First-principles data

V_Si near the Si2N2O/Si(001) interface, 3.5 Å from interface 1 into the Si, bonded to 4 Si atoms
functional: HSE06
remark: one site in one model; this method missed its lab check
isotropic Si-29 hyperfine coupling of the atom with the most spin (charge state -2): -204.9 MHz

substitutional N on the Si site with added H near the Si4O5N2/Si(001) interface, d_int = 2.1 Å (in Si, from interface #1)
functional: HSE06
remark: one site in one model; the passivant doesn't stay bonded at the defect; this method missed its lab check
isotropic Si-29 hyperfine coupling of the atom with the most spin (charge state +1): -244.4 MHz

interstitial H near the interface of SiO2 on the polar faces of GaN, 1.8 Å into the amorphous SiO2 from interface 1, the Ga face, (0001), of GaN against SiO2, bonded to 1 O at charge +1, bonded to 1 Si at charge -1
functional: HSE06
remark: one site in one model; the H stays a proton, with its electrons on the stack's own atoms; this method missed its lab check
isotropic Si-29 hyperfine coupling of the atom with the most spin (charge state 0): -734.1 MHz

S on C's site with added H near the interface of SiO2 on 4H-SiC(11-20), 2.2 Å into the 4H-SiC from interface 1
functional: HSE06
remark: one site in one model; this method missed its lab check
isotropic Si-29 hyperfine coupling of the atom with the most spin (charge state 0): -36.7 MHz

regular Si atom (as a self-trapping site) near the interface of amorphous HfO2 on amorphous SiO2, layer: amorphous SiO2, distance from interface 1: 2.9 Å, bonded atoms: 4 O
functional: HSE06
remark: one site in one model; this method missed its lab check
isotropic Si-29 hyperfine coupling of the atom with the most spin (charge state -1): -1509.8 MHz

V_Si near the SiO2/Si(111) interface, 7.8 Å from interface 2 into the Si, bonded to 4 Si atoms
functional: HSE06
remark: one site in one model; this method missed its lab check
isotropic Si-29 hyperfine coupling of the atom with the most spin (charge state +1): -266.8 MHz

H interstitial at Si3N4/polar Al0.25Ga0.75N interfaces, 2.0 Å into the amorphous Si3N4 from interface 2, the N face, (000-1), of Al0.25Ga0.75N against Si3N4, bonded to 1 N at charge +1, bonded to 1 N at charge -1
functional: HSE06
remark: one site in one model; the defect moves or rebonds away from this site; the H stays a proton, with its electrons on the stack's own atoms; this method missed its lab check
isotropic Si-29 hyperfine coupling of the atom with the most spin (charge state 0): -909.7 MHz

O vacancy near the interface of monoclinic-phase ZrO2(001) on an amorphous SiO2 layer, layer: amorphous SiO2, distance from interface 2: 1.9 Å, bonded atoms: 2 Si
functional: HSE06
remark: one site in one model; this method missed its lab check
isotropic Si-29 hyperfine coupling of the atom with the most spin (charge state +1): -354.5 MHz

near-interface oxygen vacancy in a-La2O3/a-SiO2, layer: amorphous SiO2, distance from interface 2: 5.8 Å, bonded atoms: 2 Si
functional: HSE06
remark: one site in one model; this method missed its lab check
isotropic Si-29 hyperfine coupling of the atom with the most spin (charge state +1): -1169.6 MHz